With DD-RSH-CAM, we obtain for Mg on Ga's site in wurtzite GaN (P63mc) a nearest-neighbor Mg-N distance (charge state 0) of 2.00 Å and a displacement of Mg from the lattice site in charge state 0 of 0.05 Å.

Calculations on the Mg_{Al} defect in wurtzite AlN (No. 186) with DFT-r2SCAN yield a nearest-neighbor Mg-N distance (charge state 0) of 1.99 Å and a displacement of Mg from the lattice site in charge state 0 of 0.10 Å.

Calculations on Mg on Al's site in Al7BN8 (Cm) (an ordered alloy, on the 4b site with 4 N neighbours at a mean 1.90 Å) with DFT-HSE06 yield a nearest-neighbor Mg-N distance (charge state +2) of 1.91 Å, a displacement of Mg from the lattice site in charge state +2 of 0.28 Å, a nearest-neighbor Mg-N distance (charge state +1) of 1.93 Å and a displacement of Mg from the lattice site in charge state +1 of 0.23 Å.

Calculations on the Mgᵢ defect in ordered Sc₀.₁₂₅Al₀.₈₇₅N (No. 8) (an ordered alloy) with DFT-r2SCAN (remark: this charge state isn't settled) yield a nearest-neighbor Mg-N distance (charge state +2) of 2.00 Å, a nearest-neighbor Mg-N distance (charge state +1) of 2.03 Å and a nearest-neighbor Mg-N distance (charge state -1) of 1.98 Å.

Calculations on the Mgᵢ defect in Si₂CN₄ (No. 41) with DFT-HSE06 (remark: this charge state isn't settled) yield a nearest-neighbor Mg-N distance (charge state -1) of 2.08 Å, a nearest-neighbor Mg-N distance (charge state -2) of 2.05 Å and a nearest-neighbor Mg-N distance (charge state -4) of 2.23 Å.

Calculations on the Mg_{B} defect in cubic BN with DFT-r2SCAN yield a nearest-neighbor Mg-N distance (charge state 0) of 1.82 Å, a displacement of Mg from the lattice site in charge state 0 of 0.03 Å, a nearest-neighbor Mg-N distance (charge state -1) of 1.80 Å and a displacement of Mg from the lattice site in charge state -1 of 0.00 Å.

With DD-RSH-CAM, we obtain for Mg on Ta's site in Ta3N5 (Cmcm) (on the 8f site with 6 N neighbours at a mean 2.09 Å) (remark: this charge state isn't settled) a nearest-neighbor Mg-N distance (charge state +1) of 2.05 Å, a displacement of Mg from the lattice site in charge state +1 of 0.22 Å, a nearest-neighbor Mg-N distance (charge state 0) of 2.05 Å, a displacement of Mg from the lattice site in charge state 0 of 0.21 Å, a nearest-neighbor Mg-N distance (charge state -3) of 2.06 Å and a displacement of Mg from the lattice site in charge state -3 of 0.04 Å.

Calculations on Mg on Si's site in β-Si3N4 (P63/m) with DFT-r2SCAN yield a nearest-neighbor Mg-N distance (charge state -1) of 1.92 Å, a displacement of Mg from the lattice site in charge state -1 of 0.09 Å, a nearest-neighbor Mg-N distance (charge state -2) of 1.94 Å and a displacement of Mg from the lattice site in charge state -2 of 0.07 Å.

Calculations on the Mg_{In} defect in ordered In₀.₁₂₅Al₀.₈₇₅N (No. 8) (an ordered alloy) with DFT-r2SCAN yield a nearest-neighbor Mg-N distance (charge state 0) of 1.98 Å, a displacement of Mg from the lattice site in charge state 0 of 0.05 Å, a nearest-neighbor Mg-N distance (charge state -1) of 2.01 Å and a displacement of Mg from the lattice site in charge state -1 of 0.02 Å.

Calculations on the Mg_{Al} defect in Al₃YN₄ (No. 8) (an ordered alloy, on the 2a site with 4 N neighbours at a mean 1.95 Å) with DFT-r2SCAN (remark: this charge state isn't settled) yield a nearest-neighbor Mg-N distance (charge state +2) of 2.01 Å and a displacement of Mg from the lattice site in charge state +2 of 0.65 Å.